DFT results

Crystal	Space group	Functional	Formation enthalpy [eV atom⁻¹]
Pb3SnPt12	Im-3m	PET-OMAD-S (machine-learned potential)	-0.17